Simulation summary

[r2SCAN] ordered Mg0.125Zn0.875S0.875Te0.125 (P1): theoretical width of the largest electronic gap close to EF = 1.614 eV, theoretical energy separation between the highest filled and lowest empty states = 1.614 eV
[HSE06+D3(BJ)] As2SSe2 (P-1), substitutional tin impurity at the arsenic site (next to 3 Se), 1 out of 12 (remark: doubtful: it includes the strain energy of another functional's geometry): substitutional energy = -0.23 eV
[PBEsol] In2AuYb (Cmcm), (001) facet, film thickness 15.0 Å: WF = 4.05 eV
[r²SCAN+rVV10] In6Co (P4/mmm), neutral cobalt vacancy, 28-atom supercell, In-rich conditions: ΔEf = 0.17 eV